Calculated properties

Calculations on the (11-20) surface of Ta3AsP2 [P-6m2] (8.3 Å film) with HSE06 yield an E_vac − EF of 4.27 eV.

Calculations on a (0001) film of Rh2Ni3 (slab thickness ca. 10 Å, Miller indices {111} in the underlying cubic lattice, Cu substitution at the outermost Ni positions) with PBEsol yield an E_vac − EF of 5.10 eV.